Compound & Symmetry & System & Theory & Remark & Result \\
\hline
Sc5RhAg4 (101) & P4/mmm & 13.0 Å film & optB88-vdW & - & electronic density of states near the Fermi level (within about 0.2 eV) 0.966 states/eV per atom \\
InGa2As2Sb & Cm & (010) surface, 4.2 Å film & WC & doubtful: it includes the strain energy of another functional's geometry & E_surf 0.5 J/m2 \\
Ge2ZrF8 & C2/m & freestanding sheet, 1 layer & vdW-DF3-opt2 & doubtful & hole conductivity effective mass (directional harmonic mean) 1.655 m0 \\
Mg2CdS2Se & Cmc2_1 & point defect Be_{Mg}, 1 in 12 & HSE06 & - & theoretical largest spacing between adjacent energy levels near the Fermi level 3.351 eV; theoretical electronic gap between occupied and empty levels 3.351 eV \\
Ba2Au3Si & Pmm2 & point defect Ag_{Au} (next to 2 Si), 1 in 12 & r2SCAN & - & substitution energy E_sub 0.9 eV \\
Ag4Ta3NbO12 & Im-3m & - & PBEsol & - & bulk modulus K 218 GPa \\
Co2HfSi2 & I4/mmm & Rh substituting for Si, 1 in 10 & HSE06 & - & electronic density of states near the Fermi level (within about 0.4 eV) 0.324 states/eV per atom \\
TiCoPdGa & F-43m & In substituting for Ga, 1 in 8 & PET-OMat-S (machine-learned potential) & - & substitution energy E_sub 0.7 eV \\
BiSbSSe2 & Pm & - & vdW-DF-cx & - & volume per atom 26 A^3/atom \\
CaMgZn2Al & I-4m2 & neutral point defect V_{Al}, 25-atom cell & vdW-DF2 & - & electronic density of states near the Fermi level (within about 0.4 eV) 0.511 states/eV per atom \\
NiTa2O6 & P42/mnm & Cr substituting for Ni, 25% Cr & MS0 & doubtful: the moment doesn't fit the electron count, so bands are partly filled on this k-mesh & theoretical largest spacing between adjacent energy levels near the Fermi level 2.171 eV; theoretical electronic gap between occupied and empty levels 0.000 eV \\
Bi2Sb2As3P & Cm & - & vdW-DF2 & - & theoretical energy gap 0.0 eV \\
YCoGe2 (001) & Cmcm & 8.2 Å film & SOGGA & - & electronic density of states near the Fermi level (within about 0.2 eV) 0.704 states/eV per atom \\
NbV2C2 & R-3m & (11-20) surface, 9.0 Å film & PBEsol & - & electronic density of states near the Fermi level (within about 0.2 eV) 0.708 states/eV per atom \\
orthorhombic perovskite SrZrO3 & Pnma & point defect Ta_{Zr}, 1 in 8 & r2SCAN & - & unit-cell edge length a 5.814 Å; cell length b 8.205 Å; length of lattice vector c 5.780 Å; average distance from the dopant site to its 6 nearest neighbors 2.018 Å; volume change per atom -0.726 % \\
CsK2Br3 & P-3m1 & point defect Cl_{Br} (next to 6 K), 1 in 12 & r2SCAN+rVV10 & - & substitution energy E_sub -0.2 eV \\